First-principles data

We ran vdW-DF-C09 on Cu3Rh in #187 and found that its E_form is 0.07 eV/atom.